crystal & symmetry & functional & result \\
\hline
La5 O1 Sn3 & #140 & r2SCAN & electron occupation of the 5d subshell per lanthanum atom 1.9; occupied La 5d band center relative to the Fermi level -2.09 eV; electron occupation of the 4f subshell per lanthanum atom 0.1; occupied La 4f band center relative to the Fermi level -1.99 eV; electron occupation of the 5s subshell per tin atom 1.4; occupied Sn 5s band center relative to the Fermi level -7.03 eV \\
Cl6 K1 Na1 Pd1 & #149 & r2SCAN+rVV10 & electron occupation of the 3p subshell per potassium atom 6.0; potassium 3p band centre (filled states only, valence band top at zero) -11.31 eV; electron occupation of the 4d subshell per palladium atom 8.2; palladium 4d band centre (filled states only, valence band top at zero) -3.41 eV; electron occupation of the 3p subshell per chlorine atom 5.4; chlorine 3p band centre (filled states only, valence band top at zero) -1.29 eV \\
La1 S4 Si1 Tl1 & #4 & r2SCAN+rVV10 & electron occupation of the 6s subshell per thallium atom 1.9; thallium 6s band centre (filled states only, valence band top at zero) -3.48 eV; electron occupation of the 6p subshell per thallium atom 0.8; electron occupation of the 5d subshell per lanthanum atom 1.7; electron occupation of the 4f subshell per lanthanum atom 0.2; lanthanum 4f band centre (filled states only, valence band top at zero) -1.19 eV \\
La4Y3ScSe8 & R-3m & r2SCAN+rVV10 & electron occupation of the 5d subshell per lanthanum atom 2.2; electron occupation of the 4f subshell per lanthanum atom 0.2; occupied La 4f band center relative to the Fermi level -2.24 eV; electron occupation of the 4d subshell per yttrium atom 2.1; electron occupation of the 3d subshell per scandium atom 1.8; occupied Sc 3d band center relative to the Fermi level -3.03 eV \\
LaPt2Zn4 & P42/mnm & r2SCAN & electron occupation of the 5d subshell per lanthanum atom 2.4; occupied La 5d band center relative to the Fermi level -3.21 eV; electron occupation of the 4f subshell per lanthanum atom 0.2; occupied La 4f band center relative to the Fermi level -2.35 eV; electron occupation of the 5d subshell per platinum atom 9.2; occupied Pt 5d band center relative to the Fermi level -3.53 eV \\
Ba1 Ni1 Sr1 & #12 & r2SCAN+rVV10 & electron occupation of the 5p subshell per barium atom 6.0; occupied Ba 5p band center relative to the Fermi level -14.22 eV; electron occupation of the 3d subshell per nickel atom 9.1; occupied Ni 3d band center relative to the Fermi level -1.68 eV \\
As1 Se4 Sn5 & #87 & r2SCAN+rVV10 & electron occupation of the 5s subshell per tin atom 1.8; occupied Sn 5s band center relative to the Fermi level -6.15 eV; electron occupation of the 5p subshell per tin atom 1.8; electron occupation of the 4s subshell per arsenic atom 1.7; occupied As 4s band center relative to the Fermi level -10.79 eV; electron occupation of the 4p subshell per arsenic atom 3.7 \\
Cu1 Mn1 Nb1 S4 & #74 & r2SCAN & electron occupation of the 3d subshell per copper atom 9.6; occupied Cu 3d band center relative to the Fermi level -2.47 eV; electron occupation of the 3d subshell per manganese atom 5.3; occupied Mn 3d band center relative to the Fermi level -3.34 eV; electron occupation of the 4d subshell per niobium atom 3.8; electron occupation of the 3p subshell per sulfur atom 4.7 \\
Cu1 F20 Sb2 Xe4 & #82 & r2SCAN+U+rVV10 & electron occupation of the 3d subshell per copper atom 9.1; copper 3d band centre (filled states only, valence band top at zero) -2.60 eV; electron occupation of the 5s subshell per antimony atom 0.6; antimony 5s band centre (filled states only, valence band top at zero) -7.36 eV; electron occupation of the 5p subshell per antimony atom 0.8; antimony 5p band centre (filled states only, valence band top at zero) -4.09 eV \\
Mn1 Mo1 Sc1 & #74 & r2SCAN & electron occupation of the 3d subshell per scandium atom 1.8; occupied Sc 3d band center relative to the Fermi level -1.41 eV; electron occupation of the 4d subshell per molybdenum atom 5.6; occupied Mo 4d band center relative to the Fermi level -2.03 eV; electron occupation of the 3d subshell per manganese atom 5.7; occupied Mn 3d band center relative to the Fermi level -2.15 eV \\
Co3 O8 Sn1 & #186 & r2SCAN+U & electron occupation of the 3d subshell per cobalt atom 6.9; cobalt 3d band centre (filled states only, valence band top at zero) -3.27 eV; electron occupation of the 5s subshell per tin atom 0.6; tin 5s band centre (filled states only, valence band top at zero) -6.63 eV; electron occupation of the 5p subshell per tin atom 0.8; tin 5p band centre (filled states only, valence band top at zero) -4.45 eV \\
C$_{32}$H$_{28}$Cl$_{2}$CuN$_{4}$ & #2 & r2SCAN+rVV10 & electron occupation of the 2p subshell per nitrogen atom 3.3; nitrogen 2p band centre (filled states only, valence band top at zero) -5.51 eV; electron occupation of the 1s subshell per hydrogen atom 0.7; hydrogen 1s band centre (filled states only, valence band top at zero) -6.10 eV; electron occupation of the 3d subshell per copper atom 9.3; copper 3d band centre (filled states only, valence band top at zero) -2.41 eV \\
Al1 La1 Pt2 Sc1 & #119 & r2SCAN & electron occupation of the 5d subshell per platinum atom 9.0; occupied Pt 5d band center relative to the Fermi level -3.85 eV; electron occupation of the 3p subshell per aluminum atom 2.3; occupied Al 3p band center relative to the Fermi level -3.08 eV \\
Mo1 Ta1 V1 W1 & #216 & r2SCAN & electron occupation of the 4d subshell per molybdenum atom 5.3; occupied Mo 4d band center relative to the Fermi level -2.39 eV \\
Hg2 Mg2 Rh1 & #139 & r2SCAN & electron occupation of the 4d subshell per rhodium atom 9.0; occupied Rh 4d band center relative to the Fermi level -2.02 eV; electron occupation of the 5d subshell per mercury atom 10; occupied Hg 5d band center relative to the Fermi level -7.68 eV \\
Ga6 La1 & #125 & r2SCAN & electron occupation of the 5d subshell per lanthanum atom 2.3; occupied La 5d band center relative to the Fermi level -2.55 eV; electron occupation of the 4f subshell per lanthanum atom 0.2; occupied La 4f band center relative to the Fermi level -1.95 eV; electron occupation of the 4s subshell per gallium atom 1.0; occupied Ga 4s band center relative to the Fermi level -6.76 eV \\
Ge3 La2 Ni4 Zn1 & #115 & r2SCAN & electron occupation of the 3d subshell per zinc atom 9.9; occupied Zn 3d band center relative to the Fermi level -7.46 eV; electron occupation of the 4s subshell per germanium atom 1.4; occupied Ge 4s band center relative to the Fermi level -8.92 eV; electron occupation of the 4p subshell per germanium atom 3.2; occupied Ge 4p band center relative to the Fermi level -3.07 eV \\
PtCr2Te6 & P-31m & r2SCAN+rVV10 & electron occupation of the 5p subshell per tellurium atom 4.2; occupied Te 5p band center relative to the Fermi level -2.81 eV \\
F8 In2 Mo1 Na1 & #12 & r2SCAN+U & electron occupation of the 5s subshell per indium atom 0.8; indium 5s band centre (filled states only, valence band top at zero) -3.87 eV; electron occupation of the 5p subshell per indium atom 0.8; indium 5p band centre (filled states only, valence band top at zero) -3.45 eV; electron occupation of the 4d subshell per molybdenum atom 3.8; molybdenum 4d band centre (filled states only, valence band top at zero) -2.63 eV \\
Co3 Ga3 V2 & #71 & r2SCAN & electron occupation of the 4p subshell per gallium atom 2.5; occupied Ga 4p band center relative to the Fermi level -4.22 eV \\
Se1 V1 & #194 & r2SCAN & electron occupation of the 3d subshell per vanadium atom 3.8; vanadium 3d band centre (filled states only, valence band top at zero) -1.33 eV; electron occupation of the 4p subshell per selenium atom 4.8; selenium 4p band centre (filled states only, valence band top at zero) -3.96 eV \\
C18H4F4N4S4 & P-1 & r2SCAN+rVV10 & electron occupation of the 2p subshell per carbon atom 2.3; carbon 2p band centre (filled states only, valence band top at zero) -6.24 eV; electron occupation of the 1s subshell per hydrogen atom 0.6; hydrogen 1s band centre (filled states only, valence band top at zero) -6.94 eV; electron occupation of the 2p subshell per nitrogen atom 3.3; nitrogen 2p band centre (filled states only, valence band top at zero) -4.75 eV \\
Hf4 In5 Ir2 & #10 & r2SCAN & electron occupation of the 5p subshell per indium atom 2.2; occupied In 5p band center relative to the Fermi level -3.20 eV \\
Br2 Ce1 Cl6 Tl3 & #10 & r2SCAN+rVV10 & electron occupation of the 6s subshell per thallium atom 1.8; thallium 6s band centre (filled states only, valence band top at zero) -3.66 eV; electron occupation of the 6p subshell per thallium atom 0.9; electron occupation of the 5d subshell per cerium atom 1.9; electron occupation of the 4f subshell per cerium atom 1.0; cerium 4f band centre (filled states only, valence band top at zero) -1.96 eV \\